According to HLE17, GaCd$_{2}$CuTe$_{4}$ (I-42m) has a calculated bandgap energy of 0.98 eV.

According to WC, the CrCuS$_{2}$ (11-20) surface (R3m) (5.2 Å film) (remark: doubtful: it includes the strain energy of another functional's geometry) has a surface energy γ of 0.87 J m-2.

According to r2SCAN meta-GGA, Ga$_{Al}$ in Al$_{2}$Au$_{4}$ScCa (R-3m) (1 in 8) has a density of electronic states g(E) within roughly 0.4 eV on either side of the Fermi level of 0.385 states/eV per atom.

At the HSE06 hybrid DFT level, Ga substituting for Zn in BaLaZn2Si2 (P-3m1) (1 in 8) (remark: doubtful: it includes the strain energy of another functional's geometry) shows an energy of substitution of -0.38 eV.

At the r2SCAN meta-GGA level, Pd$_{2}$CoFe (I4/mmm) shows a density of electronic states g(E) within roughly 0.2 eV on either side of the Fermi level of 0.440 states/eV per atom, an average v$_{F}$ of 5.316 10⁵ m/s, a spin polarisation in the vicinity of the Fermi level of -40.29 % and a largest on-site spin moment of 3.264 Bohr magnetons.

According to HSE06 hybrid DFT, Sb$_{Bi}$ in Sc$_{4}$GeCBi (P2$_{1}$/m) (1 in 4) has a density of electronic states g(E) within roughly 0.4 eV on either side of the Fermi level of 0.500 states/eV per atom.

At the HSE06 hybrid DFT level, the Ca$_{2}$SrN$_{2}$ (11-20) surface (P-3m1) (11.8 Å film) shows an electron affinity χ of 1.75 eV.

According to HSE06 hybrid DFT, Ti$_{Ru}^{×}$ (next to 1 Nb and 7 Ti) in Ru$_{6}$NbTi$_{5}$ (Immm) (24-atom cell) has a density of electronic states g(E) within roughly 0.4 eV on either side of the Fermi level of 0.362 states/eV per atom.

According to r2SCAN meta-GGA, the Au$_{4}$Ni (1 1 0) surface (I4/m) (8.9 Å film) has a work function Φ of 5.12 eV.

At the HSE06 hybrid DFT level, V$_{Mg}^{×}$ in CuAg$_{5}$Mg$_{2}$ (Pbam) (32-atom cell, from the pure elements) (remark: doubtful: it includes the strain energy of another functional's geometry) shows a formation enthalpy of 1.31 eV.

At the BLYP+SOC level, the (110) surface of PdNi3 (P4/mmm) (5.5 Å film) shows a magnetization M of 0.60 μB/atom.

According to HSE06 hybrid DFT, a neutral Hg vacancy in BeHgGeSe4 (I-4) (35-atom cell, from the pure elements) (remark: doubtful: it includes the strain energy of another functional's geometry) has a formation enthalpy of 3.05 eV.

At the DFT-LDA level, Ge substituting for P in NaHgPO4 (Cmcm) (1 in 4) (remark: doubtful: it includes the strain energy of another functional's geometry) shows an energy of substitution of 5.22 eV.

At the DFT-LDA level, Mg$_{5}$S$_{3}$TeSe (Imm2) shows a calculated bandgap energy of 0.75 eV.

At the r2SCAN meta-GGA level, Ag$_{6}$TeO$_{6}$ (R-3) (remark: doubtful: it includes the strain energy of another functional's geometry) shows a heat of formation of -0.52 eV per atom.

At the PET-OMat-S (machine-learned potential) level, Br$_{S}$ (next to 1 Cr, 2 Ga and 1 Mg) in GaCrMgS$_{4}$ (Imma) (1 in 16) shows an energy of substitution of 0.08 eV.

According to vdW-DF2, BaLaAgS3 (P21/m) has a m$_{e}$* of 0.82 m0.

At the DFT (PBEsol) level, the Ga$_{4}$Cr$_{2}$Sc (1 0 1) surface (I4/mmm) (11.8 Å film) (remark: doubtful) shows a surface energy γ of 1.47 J m-2.

According to HSE12s, the CdPb$_{4}$S$_{5}$ (0 0 1) surface (Immm) (10.3 Å film) has a calculated bandgap energy of 0.36 eV.

According to HSE06 hybrid DFT, the Ba$_{2}$Se$_{3}$ (1 1 0) surface (I4$_{1}$md) (6.4 Å film) has an electron affinity χ of 2.56 eV.

According to WC, the Mg$_{8}$SiSn$_{3}$ (1 1 1) surface (Pm-3m) (11.5 Å film) has an ionization potential (IP) of 3.38 eV.

According to r2SCAN meta-GGA, Li8O2BrCl3 (Amm2) has a m$_{e}$* of 0.53 m0.

According to DFT (PBEsol), NiPt$_{5}$GeSi$_{2}$ (I-4m2) has a mean atomic volume of 15.2 Å³/atom.

According to PET-OMat-S+D3(BJ) (machine-learned potential), V$_{P}^{×}$ in filled skutterudite Ru$_{4}$CeP$_{12}$ (34-atom cell, from the pure elements) has a formation enthalpy of 3.67 eV.

At the optB88-vdW level, Ag$_{3}$TeS$_{3}$ (P2$_{1}$/m) shows a heat of formation of -0.08 eV per atom.

At the r2SCAN meta-GGA level, MgBe2Te3 (Cc) shows a hole conductivity effective mass (directional harmonic mean) of 0.348 m0.

At the SCAN+rVV10 level, the NiSrTeO$_{6}$ (11-20) surface (P312) (7.5 Å film) (remark: doubtful: it includes the strain energy of another functional's geometry) shows a surface energy γ of 1.64 J m-2.

At the SevenNet-l3i5 (machine-learned potential) level, TiZrB$_{4}$ (P6/mmm) shows a heat of formation of -1.03 eV per atom.

According to DFT (PBEsol), V$_{Ga}^{×}$ in GaIn$_{2}$P$_{3}$ (P-4m2) (24-atom cell) (remark: doubtful) has a net spin magnetic moment per cell of 0.155 Bohr magnetons and a largest on-site spin moment of 0.041 Bohr magnetons.

At the rVV10 level, W$_{Hf}$ in Al$_{4}$ZnNi$_{2}$Hf (I4/mmm) (1 in 4) shows a density of electronic states g(E) within roughly 0.4 eV on either side of the Fermi level of 0.327 states/eV per atom.

At the r2SCAN meta-GGA level, a neutral Au vacancy in Mg3AuN (Pm-3m) (40-atom cell, from the pure elements) (remark: doubtful) shows a formation enthalpy of 1.90 eV.

According to BEEF-vdW, Si substituting for Ge in ScAlGe (I4/mmm) (1 in 10) (remark: doubtful: it includes the strain energy of another functional's geometry) has an energy of substitution of 0.02 eV.